Simulation summary

formula & space group & case & theory & remark & result & measured \\
\hline
trivalent silicon defect bonded to three Si atoms near the interface of ZrO$_2$/SiO$_2$ on Si(001) & - & 0.7 Å deep in Si, interface 4, bottom Si(001)/SiO$_2$ interface & TASK & one site in one model; the same calculation in HSE06 failed its lab check & U_eff (q = 0) 0.95 eV & - \\
gaseous Ga(vinyl)2 & - & name: divinylgallium & ωB97X-D3(BJ) & - & center-to-ligand Ga-C separation 1.974 Å; C–Ga–C angle 121 deg & - \\
monoclinic HfO$_2$(001) film on an amorphous SiO$_2$ substrate & - & Hf atom (bonded to 6 O at 2.03 to 2.25 Å and 1 H at 2.04 Å; bonded to the added H; 1.0 Å into the monoclinic HfO2 from the interface) at an O vacancy with added 2 H (charge 0; 0.3 Å into the amorphous SiO2 from the interface) in a stack & r²SCAN ΔSCF on HSE06 geometries & atoms' shifts narrowly missed their lab check; one small model of the interface; atoms move off their sites; the frozen core made Hf's shifts 21% too large in test molecules & Hf 4f XPS peak shift on the binding-energy scale, measured from the mean position inside the defect-free monoclinic-phase HfO$_2$ 0.16 eV & - \\
second transition state in the aqueous cleavage of the Si-F bond of Si(SiH3)3-F (a cluster model of silicon after a halogen's etch) by OH⁻ & - & no further explicit waters, etchant at 1 mol/L, associative path; at this point: Si-F breaks & ωB97M-V/SMD//B3LYP-D4 & - & Wiberg bond order between the central Si and the leaving F 0.12; IAO net charge q(Si) of the central atom 0.61 e; IAO atomic charge on the departing F atom -0.80 e & - \\
α-AlF3(11-20) & - & reaction Al* + 3 F* + Al(CH3)3(g) → Al vacancy + AlF2(CH3)(g) + AlF(CH3)2(g) at a top Al atom (originally bonded to 5 F), 1.39 nm² cell & r²SCAN+rVV10 & this method missed its lab check on which materials etch & ΔE$_{rxn}$ per atom removed (overall reaction) 3.88 eV & - \\
transformation of SiH$_2$(CH$_3$)(SiH$_2$OH) plus H$_2$O into SiH$_3$(CH$_3$) plus SiH$_2$(OH)$_2$ under aqueous conditions & - & 1 M undissociated species in pure water, implicit solvent only & r²SCAN-D4/SMD//B3LYP-D4 & checked against only a few measurements & Δ$_r$G(25 °C) -115.4 kJ mol⁻¹ & - \\
hydroxylated (-111) surface of monoclinic ZrO$_2$, with 4.5 bridging OH groups per nm² & - & reaction Ru(dmbd)(CO)3 → RuC9H10O3* (in which its C bonds to the surface's O; Ru(dmbd)(CO)3 = tricarbonyl(2,3-dimethylbutadiene)ruthenium), supercell area 1.33 nm², p$_{gas}$ = 10 Pa & transition-state theory on rev-vdW-DF2//r²SCAN+rVV10 & this method missed its lab check on sticking probabilities; the product can fall back, so it assumes a further step that takes 1 s; with estimated vibrations & common logarithm of the net per-site reaction rate in s⁻¹ at 150 °C, competition from other reactions ignored -11.5; common logarithm of the net per-site reaction rate in s⁻¹ at 250 °C, competition from other reactions ignored -12.4; common logarithm of the net per-site reaction rate in s⁻¹ at 350 °C, competition from other reactions ignored -13.0; common logarithm of the net per-site reaction rate in s⁻¹ at 450 °C, competition from other reactions ignored -13.5 & - \\
single Mn adatom on monolayer WSe$_2$ & - & - & rev-vdW-DF2 & the same calculation in r2SCAN+rVV10 missed its lab check on barriers & E$_a$ for hopping along the fast-diffusion direction 0.092 eV & - \\
beta-gallia & - & point defect Rh$_{Ga}$, 4i site, CN = 6 (O), mean d = 2.00 Å & DD-RSH-CAM & less sure for a partly filled d or f shell; the host's gap may be too wide & (0/+) level relative to the valence band maximum 2.28 eV; (0/+) level's depth below the conduction band minimum 3.46 eV & - \\
amorphous SiO2 with 4.1 OH per nm², carrying the product of O-H* + Ru(EtCp)(dmpd) → O-Ru(EtCp)* + Hdmpd & - & H2 adsorbed, 1.45 nm² periodic slab model & transition-state theory on ωB97M-V//r²SCAN+rVV10 & not checked against measurements; one patch of a glass that a learned potential made; the precursor's own reaction is doubtful; the slab has a lower form & activation energy of non-dissociative desorption at 250 °C (Arrhenius) 0.33 eV; log10 of the first-order rate constant for molecular desorption in s⁻¹ at 150 °C 11.4; log10 of the first-order rate constant for molecular desorption in s⁻¹ at 250 °C 12.2; log10 of the first-order rate constant for molecular desorption in s⁻¹ at 350 °C 12.7; log10 of the first-order rate constant for molecular desorption in s⁻¹ at 450 °C 13.0 & - \\
gas-phase dissociative electron attachment e⁻ + AlH2(SiMe3) → AlH2 + SiMe3⁻ & - & - & PBE0-D3(BJ)//ωB97X-D3(BJ) & not checked against measurements & thermodynamic energy threshold E$_{thr}$ at 0 K 2.08 eV & - \\
amorphous Al$_2$O$_3$ surface bearing 7.2 OH groups per nm² & - & reaction [C4H12NSi]* + Mo(MeCp)(CO)2(NO) → [C4H12NSi]Mo(MeCp)(CO)(NO)* + CO (Mo(MeCp)(CO)2(NO) = dicarbonyl(methylcyclopentadienyl)(nitrosyl)molybdenum) at a full inhibitor layer of bis(dimethylamino)dimethylsilane (bound by SiMe2(NMe2)2 + H* → SiC4H12N* + C2H7N; 1.8 per nm²), supercell area 1.11 nm², p$_{gas}$ = 10 Pa & transition-state theory on r²SCAN+rVV10 & not checked against measurements; an unconfirmed saddle; one patch of a glass that a learned potential made; the slab has a lower form; with estimated vibrations & common logarithm of the net per-site reaction rate in s⁻¹ at 150 °C, competition from other reactions ignored -19.4; common logarithm of the net per-site reaction rate in s⁻¹ at 250 °C, competition from other reactions ignored -16.2; common logarithm of the net per-site reaction rate in s⁻¹ at 350 °C, competition from other reactions ignored -14.0 & - \\
asymmetric high-angle Σ27 GB in fcc Cu (35.4°) with (1 -4 1) and (-11 -4 5) terminating planes and interstitial O & - & rank 48 among 91 sites, lowest MLIP energy first, solute density 1.23 nm⁻² & RPBE & not checked against measurements & energy of segregation from the most favorable bulk Cu site (negative for exothermic segregation) -0.69 eV & - \\
tetragonal HfO$_2$:Si (P42/nmc, Si at 6.25% of cations) & - & film constrained in plane to the (001) net of the polar phase, biaxially strained by -3%, own lowest-energy orientation, alloy modeled by one Hf$_{30}$Si$_2$O$_{64}$ SQS & HSE06 on r²SCAN+rVV10 geometries & not checked against measurements; the tetragonal cell is distorted, and is tetragonal only on average & calculated band gap E$_g$ (counting any defect levels) 6.1 eV & - \\
c-boron nitride & - & point defect O$_{i}$, in the lowest-energy configuration along its migration path & PBEsol & not checked against measurements & V$_{rel}$ (q = 0) 10.1 Å³ & - \\
XeF$_2$ on Si(110) whose top Si atoms each carry one H & - & molecular adsorption, coverage 0.80 nm⁻² & RPBE-D3//r²SCAN+rVV10 & not checked against measurements; at best metastable, as a reacted form is lower in r2SCAN+rVV10 & adsorption energy E$_{ads}$ (negative = exothermic) -0.19 eV & - \\
amorphous TiO$_2$ surface bearing 4.1 OH groups per nm² & - & reaction O-H* + Ru(cymene)(chd) → O-Ru(cymene)(chd·H)* (Ru(cymene)(chd) = (1,3-cyclohexadiene)(p-cymene)ruthenium), 1.46 nm² periodic slab model & r²SCAN+rVV10 & one patch of a glass that a learned potential made & d(H–C) of the new bond in the product 1.09 Å; d(Ru–O) of the new bond in the product 2.04 Å & - \\
a-Si$_3$N$_4$ slab terminated by NH$_2$ (4.3 nm⁻²) and NH (4.3 nm⁻²) & - & reaction N-H* + Ru(dmpd)2 → N-Ru(dmpd)* + Hdmpd (Ru(dmpd)2 = bis(2,4-dimethylpentadienyl)ruthenium) at a full inhibitor layer of acetic acid (bound by AcOH + NH2* → C2H3O2* + NH3; 4.3 per nm²), less one molecule per cell,, 1.16 nm² periodic slab model & rev-vdW-DF2//r²SCAN+rVV10 & not checked against measurements; its edge-sharing tetrahedra may be unusually reactive; one patch of a glass that a learned potential made; the slab has a lower form & reaction energy between isolated reactants and isolated products 1.27 eV & - \\
Ta2Be & I4/mcm & r2SCAN structure & LAK + Boltzmann transport with a constant mean free path & the same calculation in r2SCAN missed its lab check & single-band carrier concentration at 295 K from the absolute value of the mean R$_H$ 2.13 ×10²² cm⁻³; μ$_{Hall}$/ℓ (T = 295 K, MFP ℓ in nm) 2.24 cm2/V·s & - \\
gaseous Fe(C2H4)(CO)3 & - & name: tricarbonyl(ethylene)iron & ωB97M-V//ωB97X-D3(BJ) & a ground state's spin is unsure; spin-contaminated & ΔE$_{relax}$ (anion, neutral geometry → anion geometry) -0.63 eV & - \\
nickel monoaluminide (NiAl) & Pm-3m & point defect O$_{i}$, preferred site, O from H$_2$O with H$_2$ evolution & r²SCAN+rVV10 on rescaled r²SCAN geometries & not checked against measurements & solution energy E$_{sol}$ excluding zero-point energy 1.86 eV; solution energy E$_{sol}$ with r²SCAN ZPE 1.64 eV & - \\
adsorbed-state conversion of Ti(NH$_2$)F$_3$ into Ti(HF)(NH)F$_2$ on (100)-oriented TiN with nitrogen/titanium surface termination & - & - & harmonic transition-state theory on RPBE//rev-vdW-DF2 & - & base-10 logarithm of the forward reaction rate constant in s⁻¹ at 200 °C -11.4; base-10 logarithm of the forward reaction rate constant in s⁻¹ at 300 °C -6.8; base-10 logarithm of the forward reaction rate constant in s⁻¹ at 400 °C -3.6; log10 k$_b$(300 °C) in s⁻¹, backward reaction 12.4 & - \\
gas-phase dissociative ionization e⁻ + GeH2(OMe2) → GeH2⁺ (as loosely held pieces) + Me2O + 2 e⁻ & - & - & PBE0-D3(BJ)//ωB97X-D3(BJ) & not checked against measurements & thermodynamic energy threshold E$_{thr}$ at 0 K 9.49 eV & - \\
cubic boron monoarsenide & F-43m & point defect P$_{i}$, best-case growth conditions for incorporation, μ_P = -0.82 eV with the elemental standard state as zero & r²SCAN with HSE06 band edges & a lower state may be missing; not checked against measurements & defect formation energy at the valence band maximum (q = +1) 7.18 eV; defect formation energy at the valence band maximum (q = 0) 7.81 eV & - \\
InGaZnO$_4$ (amorphous, initially bare) after 2-for-1 substitution of Cl for O at 6.0 O sites per square nanometer & - & reaction O(surface) + 2 HCl(g) → 2 Cl(surface) + H2O(g), in-plane supercell area: 1.16 nm2 & rev-vdW-DF2//r²SCAN+rVV10 & not checked against measurements; a rebuilt layer, which a real surface needn't reach; one patch of a glass that a learned potential made & coverage-averaged reaction energy, 0 → this coverage -1.87 eV; mean energy of reaction for raising the coverage from 3.4 per nm² to this value -1.33 eV & - \\
C15 ZrZn2 & Fd-3m & - & rev-vdW-DF2 & not checked against measurements & formation energy per atom -0.3 eV atom⁻¹ & formation enthalpy -148 kJ/mol, or -0.512 eV/atom (298 K) \\
the reaction Ni(PF3)4* → Ni(PF3)3* + PF3* on Ni/Si-terminated NiSi(111) & - & - & RPBE//rev-vdW-DF2 & the reactant is unbound in this method, so this means little & barrier height from the adsorbed reactant to the transition state 1.56 eV & - \\
gaseous ZrCl3(acac)⁺ & - & doublet, cation of: (acetylacetonato)trichlorozirconium & ωB97X-D3(BJ) & - & θ$_{max}$(Cl–Zr–O) 160 deg; O–Zr–O angle 73 deg & - \\
borophosphosilicate glass with three B and two P to 14 Si (modelled as Si28B6P4O75) & - & one N2 molecule, at one cell's lowest site, centred 3.13 Å from the nearest atom of the undisturbed glass, closest contact N to O 2.96 Å & rev-vdW-DF2 on r²SCAN+rVV10 geometries & not checked against measurements; the glass is a bond-switching model & incorporation energy relative to the isolated gas species (negative if bound) -0.27 eV & - \\
CaZn$_5$ & P6/mmm & no grain boundaries, completely diffuse surface scattering, orientation average & RPBE + a Boltzmann size-effect model & not checked against measurements; its bulk resistivity comes from a calculation that missed its lab check & thin-film resistivity at 295 K and 5 nm thickness 28.7 μΩ cm; thin-film resistivity at 295 K and 10 nm thickness 22.3 μΩ cm; thin-film resistivity at 295 K and 20 nm thickness 19.0 μΩ cm; thin-film resistivity at 295 K and 50 nm thickness 17.1 μΩ cm & - \\
formation of SiF$_3$ and SiH$_3$F from SiF$_4$ and SiH$_3$ via gas-phase abstraction & - & - & PBE0-D3(BJ)//ωB97X-D3(BJ) & - & enthalpy of reaction at 298 K 53.7 kJ mol⁻¹ & - \\
hexagonal lanthanum(III) oxide & - & point defect Pd$_{La}$ & DD-RSH-CAM & - & nearest-neighbour distance d$_{NN}$ of Pd (neighbour: O), charge -2 2.09 Å; off-centre displacement of the Pd atom at charge -2 1.06 Å; nearest-neighbour distance d$_{NN}$ of Pd (neighbour: O), charge -3 2.06 Å; off-centre displacement of the Pd atom at charge -3 1.21 Å & - \\